Computed values

* Cd3Al [P4/mmm]: DFT (LDA) N(E) within ~0.2 eV of E_F 0.308 states/eV per atom